Compound  Case  Theory  Remark  Energy difference ΔE with respect to N at the surface adsorption site [eV]
subsurface interstitial N under the Si-terminated MnP-type RhSi(011) surface  axes b < a < c, the most weakly bound atom of an adsorbed layer of 5.1 N atoms/nm² (4 per cell), with the others left on the surface, most stable site up to 2.15 Å deep  RPBE on rescaled rev-vdW-DF2 geometries  the same calculation in rev-vdW-DF2 missed its lab check on pure metals; reference state: metastable, as a structure with another adatom moved lies lower  0.68
atomic nitrogen incorporated interstitially just below the Al-terminated (110) facet of Al3Ta  the most weakly bound atom of an adsorbed layer of 4.3 N atoms/nm² (3 per cell), with the others left on the surface, most stable site up to 2.15 Å deep  RPBE on rescaled rev-vdW-DF2 geometries  the same calculation in rev-vdW-DF2 missed its lab check on pure metals  0.13
subsurface interstitial N under the Rh(100) surface  the most weakly bound atom of an adsorbed layer of 10.4 N atoms/nm² (6 per cell), with the others left on the surface, most stable site 2.15 to 4.3 Å deep  BEEF-vdW on rescaled rev-vdW-DF2 geometries  the same calculation in rev-vdW-DF2 missed its lab check on pure metals; reference state: metastable, as a structure with two adatoms bonded lies lower  0.36
atomic nitrogen incorporated interstitially just below the Sc-terminated (010) facet of ScSi  axes c < a < b, the most weakly bound atom of an adsorbed layer of 10.3 N atoms/nm² (6 per cell), with the others left on the surface, most stable site 2.15 to 4.3 Å deep  r²SCAN+rVV10 on rescaled rev-vdW-DF2 geometries  the same calculation in rev-vdW-DF2 missed its lab check on pure metals; a host atom moved far off its site  0.46